First-principles data

With DFT (r2SCAN), we obtain for an In atom (bonded to 5 O; to 6 O without the defect; 2.17 Å from the defect) at an O vacancy (charge +2; the missing O was bonded to 2 In and 1 Zn; nearest metals In at 2.2 Å, Zn at 2.5 Å, Ga at 2.9 Å, In at 3.4 Å and Zn at 3.5 Å) in melt-quenched amorphous InGaZnO<sub>4</sub> (quench rate 3 K/ps) (remark: not checked against measurements; a learned potential made the glass; without the cell's charged background, about 0.2 eV higher per unit of positive charge; with the core hole its sign may differ) an In 1s binding energy shift in the initial-state approximation, relative to the In mean in the pristine film of 0.85 eV and an initial-state In 1s core-level binding energy shift relative to the same atom in the defect-free structure of 0.75 eV.